DFT results

C40 NbGe2 / r2SCAN / phonon cutoff frequency: 272 cm-1 / mean phonon frequency: 177 cm-1 / Debye temperature from the mean phonon frequency: 340 K / width of the largest phonon bandgap: 0 cm-1 / energy of zero-point lattice vibrations: 33.0 meV per atom / cV(298 K): 0.295 kJ/(kg K)